## KBiHf2O6 (Pmm2), +3% uniaxial strain along [100]
PBEsol results
longest distance from O to its first shell of neighbours: 2.756 Å
mean transverse strain: -0.592 %

## Zr3HfO8 (Pmm2), +3% uniaxial strain along [001]
r2SCAN results
longest distance from O to its first shell of neighbours: 2.699 Å
mean transverse strain: -0.291 %

## Y2GeSiO7 (Cm), +1% biaxial strain in the (001) plane
PBEsol results
longest distance from O to its first shell of neighbours: 1.758 Å
strain normal to the (001) plane: -1.186 %

## MgZnO2 (Cm), +4.5% uniaxial strain along [010]
PBE results
longest distance from O to its first shell of neighbours: 2.030 Å
mean transverse strain: -1.669 %